Computed values

PBEsol gives a neutral Pt vacancy in CaPtZnAl2 in I4mm (25-atom cell) an average DOS within approximately ±0.4 eV of the Fermi level of 0.487 states/eV per atom.
MS-PBEl predicts that Sr3CoRh2Ir3Ge6 in F222 (remark: doubtful: it includes the strain energy of another functional's geometry) has an energy of mixing ΔE<sub>mix</sub> (reference states: SrRhIrGe<sub>2</sub> and SrCoIrGe<sub>2</sub>, both in space group I-4m2) of -1.759 meV/atom.
vdW-DF3-opt1 gives BaPd<sub>2</sub>Ge(11-20) in P6<sub>3</sub>/mmc (slab thickness = 6.6 Å) an average DOS within approximately ±0.2 eV of the Fermi level of 0.697 states/eV per atom.
r2SCAN predicts that Ag<sub>4</sub>TeO<sub>5</sub>(100) in I4/m (slab thickness = 12.4 Å) has a surface energy σ of 0.99 J m-2.
r²SCAN+D3(BJ) predicts that RuNbO<sub>4</sub>(100) in P-42<sub>1</sub>m (slab thickness = 9.6 Å) has a surface energy σ of 1.72 J m-2.
HISS gives a neutral zinc antisite on the gold site (Zn<sub>Au</sub>) (14-fold site) in CaAu<sub>6</sub>Zn<sub>6</sub> in P6/mmm (39-site supercell) an average DOS within approximately ±0.4 eV of the Fermi level of 0.276 states/eV per atom.
LDA predicts that a free-standing 2D crystal of Sb<sub>2</sub>Te<sub>5</sub> in C2/m (layer count 3) has a valence band maximum below the vacuum level of 5.17 eV.
optB86b-vdW gives a neutral Rh-on-Hf antisite in Hf2RhAl3 in R-3m (24-atom cell, from the pure elements) (remark: doubtful: it includes the strain energy of another functional's geometry) a formation energy E<sub>f</sub> of -0.21 eV.
HSE06 gives a (100) film of SrCa2Zn2 (about 9 Å thick (on the ordered crystal's own axes), with Li for the outermost Ca) a WF of 2.69 eV.
HSE06 predicts that a neutral vacancy on the tellurium sublattice (V<sub>Te</sub>) in La<sub>4</sub>PoTe<sub>3</sub> in Pm-3m (32-site supercell) has an average DOS within approximately ±0.4 eV of the Fermi level of 0.588 states/eV per atom.
BEEF-vdW gives N substituting for S (site 1 of 4) in 6R-TaS2 in R3m (1 in 16) (remark: doubtful: the cells may differ in a second way, such as a distortion that only some of them made, so their differences needn't come from the stated change) an average DOS within approximately ±0.4 eV of the Fermi level of 0.497 states/eV per atom.
HSE06 gives In<sub>2</sub>AlSb<sub>3</sub>(100) in Pmmn (slab thickness = 5.0 Å) a theoretical band gap of 0.00 eV.
HSE06 predicts that N substituting for O (site 5 of 6) in Sr4Hf3TiO12 in P-1 (1 in 24) has a theoretical gap between the highest occupied and lowest unoccupied levels of 2.319 eV, a total magnetization of the cell of 1 Bohr magnetons and a largest single-site spin moment (m<sub>max</sub>) of 0.698 Bohr magnetons.
Stillinger-Weber (force field) gives ordered Cd<sub>0.25</sub>Zn<sub>0.375</sub>Hg<sub>0.375</sub>S<sub>0.25</sub>Te<sub>0.75</sub> in C2 an arithmetic mean of the Voigt and Reuss shear moduli of 20.85 GPa, a Hill-averaged Young's modulus of 55.33 GPa, a highest Γ-point phonon frequency of the simulation cell of 397.2 cm⁻¹, an energy of mixing ΔE<sub>mix</sub> (reference states: CdHg<sub>3</sub>STe<sub>3</sub> and CdZn<sub>3</sub>STe<sub>3</sub>, both in space group Pmm2) of 3.031 meV/atom, an isotropic Poisson ratio (VRH) of 0.327 and a longitudinal acoustic velocity (polycrystalline average) of 3.513 km s⁻¹.
PET-OMAD-S (machine-learned potential) gives Zr<sub>6</sub>GeSb<sub>2</sub> in P-62m a bulk modulus K of 109 GPa.
Measurements on Au2Al (γ) find a formation enthalpy of -104.7 kJ/mol, or -0.3617 eV/atom. PBEsol gives Au<sub>2</sub>Al in Cmc2<sub>1</sub> an enthalpy of formation of -0.34 eV atom⁻¹.
ωB97X gives K<sub>2</sub>AcBiSe<sub>4</sub> in P2/m a theoretical widest band gap in the vicinity of the Fermi level of 6.473 eV and a theoretical gap between the highest occupied and lowest unoccupied levels of 6.473 eV.
vdW-DF3-opt1 gives an arsenic-on-silicon substitution (As<sub>Si</sub>) in a sheet of SiP (1 of 32 replaced) a WF of 4.68 eV.
HSE06+D3(BJ) predicts that a neutral vacancy on the selenium sublattice (V<sub>Se</sub>) (site 4 of 4) in ordered Hf<sub>0.25</sub>Zr<sub>0.75</sub>SSe in P1 (24-site supercell) (remark: doubtful: the moment doesn't fit the electron count, so bands are partly filled on this k-mesh) has a theoretical widest band gap in the vicinity of the Fermi level of 0.364 eV, a theoretical gap between the highest occupied and lowest unoccupied levels of 0.000 eV, a total magnetization of the cell of 1.5 Bohr magnetons and a largest single-site spin moment (m<sub>max</sub>) of 0.226 Bohr magnetons.
r2SCAN predicts that Sc<sub>3</sub>Cu in Pnma has a lattice parameter a of 6.247 Å, a lattice parameter b of 8.808 Å, a cell parameter along the c axis of 6.077 Å, a crystallographic density D<sub>x</sub> of 3.941 g/cm³, an average nearest-neighbor distance of 2.592 Å and a minimum atomic pair distance r<sub>min</sub> of 2.549 Å.
WC predicts that YGa<sub>3</sub>(0001) in R-3m (slab thickness = 9.2 Å) has a theoretical band gap of 0.00 eV.
r2SCAN gives a lanthanum-on-scandium substitution (La<sub>Sc</sub>) (site 2 of 2) in Sc<sub>2</sub>S<sub>3</sub> in Fddd (1 of 16 replaced) a substitution energy E<sub>sub</sub> of 0.07 eV.
r2SCAN gives Y substituting for Ba (8-fold site) in Ba6Ni5O15 in R32 (1 in 6) a total magnetization of the cell of 5 Bohr magnetons and a largest single-site spin moment (m<sub>max</sub>) of 1.844 Bohr magnetons.
HSE06 gives the (001) surface of BeP2 in P21/c (10.3 Å film) a surface energy σ of 1.22 J m-2.